Computed values

r2SCAN+rVV10 predicts that AgSn2Sb (R-3m, no. 166) has an elastic shear modulus of 19.4 GPa, a Young's modulus of 52.7 GPa, a Poisson's coefficient ν of 0.36, a ρ of 7.54 g/cm³, a B of 60.8 GPa and an A^U of 6.4.
r2SCAN predicts that Ba3Pd2Ga2 (Immm, no. 71) has an elastic shear modulus of 8.0 GPa, a Young's modulus of 22.2 GPa, a Poisson's coefficient ν of 0.39, a ρ of 6.04 g/cm³, a B of 32.3 GPa and an A^U of 2.1.
r2SCAN gives YMg2In (P4/mmm, no. 123) an elastic shear modulus of 30.3 GPa, a Young's modulus of 76.0 GPa, a Poisson's coefficient ν of 0.25, a ρ of 4.30 g/cm³, a B of 51.1 GPa and an A^U of 2.9.
r2SCAN gives BaAgZn3 (Fmm2, no. 42) an elastic shear modulus of 10.4 GPa, a Young's modulus of 29.0 GPa, a Poisson's coefficient ν of 0.40, a ρ of 6.50 g/cm³, a B of 49.1 GPa and an A^U of 9.4.
r2SCAN gives MoFeSn (F-43m) an elastic shear modulus of 63.8 GPa, a Young's modulus of 172 GPa, a Poisson's coefficient ν of 0.35, a ρ of 9.00 g/cm³, a B of 188 GPa and an A^U of 1.1.
r2SCAN gives TiNbCo (Cmcm) an elastic shear modulus of 74.2 GPa, a Young's modulus of 194 GPa, a Poisson's coefficient ν of 0.30, a ρ of 7.26 g/cm³, a B of 164 GPa and an A^U of 0.37.
r2SCAN gives SrHfP2 (R-3m) an elastic shear modulus of 57.4 GPa, a Young's modulus of 140 GPa, a Poisson's coefficient ν of 0.22, a ρ of 5.99 g/cm³, a B of 82.9 GPa and an A^U of 0.63.
r2SCAN predicts that Cs2Mo7O22 (C2/c) has an elastic shear modulus of 16.1 GPa, a Young's modulus of 39.2 GPa, a Poisson's coefficient ν of 0.22, a ρ of 4.37 g/cm³, a B of 17.9 GPa and an A^U of 3.3.
r2SCAN+rVV10 gives Cs2RbAlSb2 (Ibam, no. 72) an elastic shear modulus of 7.7 GPa, a Young's modulus of 19.5 GPa, a Poisson's coefficient ν of 0.27, a ρ of 4.11 g/cm³, a B of 13.5 GPa and an A^U of 1.1.
r2SCAN gives Y6C2O3N (C2/m) an elastic shear modulus of 106 GPa, a Young's modulus of 256 GPa, a Poisson's coefficient ν of 0.21, a ρ of 5.75 g/cm³, a B of 148 GPa and an A^U of 0.01.
r2SCAN predicts that Nb3WB4 (Pm) has an elastic shear modulus of 211 GPa, a Young's modulus of 510 GPa, a Poisson's coefficient ν of 0.21, a ρ of 9.44 g/cm³, a B of 293 GPa and an A^U of 0.08.
r2SCAN+rVV10 predicts that CaLaAuSe3 (Cmcm, no. 63) has an elastic shear modulus of 19.2 GPa, a Young's modulus of 51.2 GPa, a Poisson's coefficient ν of 0.34, a ρ of 6.62 g/cm³, a B of 51.5 GPa and an A^U of 2.0.
r2SCAN predicts that Sr2CaPt7B2 (R-3m, no. 166) has an elastic shear modulus of 65.3 GPa, a Young's modulus of 170 GPa, a Poisson's coefficient ν of 0.30, a ρ of 13 g/cm³, a B of 144 GPa and an A^U of 0.37.
r2SCAN+U predicts that CoGa2O4 (Imma, no. 74) has an elastic shear modulus of 87.2 GPa, a Young's modulus of 229 GPa, a Poisson's coefficient ν of 0.31, a ρ of 6.06 g/cm³, a B of 205 GPa and an A^U of 0.36.
r2SCAN predicts that SrMg4Ge3 (P4/mmm) has an elastic shear modulus of 43.1 GPa, a Young's modulus of 102 GPa, a Poisson's coefficient ν of 0.18, a ρ of 3.70 g/cm³, a B of 53.5 GPa and an A^U of 0.08.
r2SCAN gives Zr2Mo4Ga3C3 (C2/c, no. 15) an elastic shear modulus of 99.9 GPa, a Young's modulus of 253 GPa, a Poisson's coefficient ν of 0.27, a ρ of 7.96 g/cm³, a B of 180 GPa and an A^U of 0.08.
Experimentally, BaMgGe (P4/nmm) has a density of 4.56 g/cm³ (anti-PbFCl type, from cell volume, X-ray). r2SCAN gives BaMgGe (P4/nmm, no. 129) an elastic shear modulus of 24.8 GPa, a Young's modulus of 60.3 GPa, a Poisson's coefficient ν of 0.21, a ρ of 4.51 g/cm³, a B of 34.9 GPa and an A^U of 0.54.
r2SCAN gives Gd2SCl4 (C2/c) an elastic shear modulus of 22.4 GPa, a Young's modulus of 58.8 GPa, a Poisson's coefficient ν of 0.31, a ρ of 4.85 g/cm³, a B of 50.0 GPa and an A^U of 1.0.
r2SCAN+rVV10 gives C16H6O10V2 (I4122) an elastic shear modulus of 14.0 GPa, a Young's modulus of 38.0 GPa, a Poisson's coefficient ν of 0.35, a ρ of 1.14 g/cm³, a B of 41.8 GPa and an A^U of 24.
r2SCAN gives V2Sn (I4/mmm, no. 139) an elastic shear modulus of 86.4 GPa, a Young's modulus of 207 GPa, a Poisson's coefficient ν of 0.20, a ρ of 7.43 g/cm³, a B of 114 GPa and an A^U of 0.16.
r2SCAN predicts that Ca2AgGeSi2 (Fmmm, no. 69) has an elastic shear modulus of 45.4 GPa, a Young's modulus of 111 GPa, a Poisson's coefficient ν of 0.22, a ρ of 4.01 g/cm³, a B of 59.9 GPa and an A^U of 0.89.
r2SCAN gives Sc3Zr2 (C2/c) an elastic shear modulus of 39.2 GPa, a Young's modulus of 99.3 GPa, a Poisson's coefficient ν of 0.27, a ρ of 4.39 g/cm³, a B of 70.7 GPa and an A^U of 0.03.
r2SCAN predicts that FePtCu2 (I-4m2, no. 119) has an elastic shear modulus of 62.8 GPa, a Young's modulus of 170 GPa, a Poisson's coefficient ν of 0.35, a ρ of 12.3 g/cm³, a B of 189 GPa and an A^U of 1.1.
r2SCAN+rVV10 predicts that C10H6CuN6O8 (P-1, no. 2) has an elastic shear modulus of 8.9 GPa, a Young's modulus of 23.3 GPa, a Poisson's coefficient ν of 0.30, a ρ of 2.08 g/cm³, a B of 16.9 GPa and an A^U of 11.
When WO2 (MoO2 type, monoclinic, P21/c) is measured, the density is 10.82 g/cm³ (X-ray). r2SCAN+U predicts that WO2 (P4_2/mnm, no. 136) has an elastic shear modulus of 99.3 GPa, a Young's modulus of 264 GPa, a Poisson's coefficient ν of 0.33, a ρ of 10.2 g/cm³, a B of 256 GPa and an A^U of 2.4.
r2SCAN predicts that Cu5SnAs (P4/mmm) has an elastic shear modulus of 31.6 GPa, a Young's modulus of 86.9 GPa, a Poisson's coefficient ν of 0.38, a ρ of 8.33 g/cm³, a B of 118 GPa and an A^U of 1.0.
r2SCAN predicts that Ca2NiGa3 (Cm, no. 8) has an elastic shear modulus of 32.8 GPa, a Young's modulus of 83.2 GPa, a Poisson's coefficient ν of 0.27, a ρ of 4.86 g/cm³, a B of 57.7 GPa and an A^U of 1.1.
r2SCAN+rVV10 predicts that luzonite-type InGa3As4 has an elastic shear modulus of 41.0 GPa, a Young's modulus of 103 GPa, a Poisson's coefficient ν of 0.26, a ρ of 5.43 g/cm³, a B of 70.2 GPa and an A^U of 0.47.
r2SCAN predicts that SrMgCr2O8 (P-3m1) has an elastic shear modulus of 26.4 GPa, a Young's modulus of 70.2 GPa, a Poisson's coefficient ν of 0.33, a ρ of 3.28 g/cm³, a B of 68.0 GPa and an A^U of 1.4.
r2SCAN+rVV10 gives C12H14N4NiO6 (P-1, no. 2) an elastic shear modulus of 9.5 GPa, a Young's modulus of 24.5 GPa, a Poisson's coefficient ν of 0.28, a ρ of 1.82 g/cm³, a B of 14.6 GPa and an A^U of 5.3.
r2SCAN+U gives Ba3FeO5 (Pnma) an elastic shear modulus of 29.2 GPa, a Young's modulus of 76.3 GPa, a Poisson's coefficient ν of 0.31, a ρ of 5.75 g/cm³, a B of 65.1 GPa and an A^U of 0.18.
r2SCAN predicts that MgTiN2 (Pnma, no. 62) has an elastic shear modulus of 86.0 GPa, a Young's modulus of 221 GPa, a Poisson's coefficient ν of 0.29, a ρ of 3.64 g/cm³, a B of 174 GPa and an A^U of 2.0.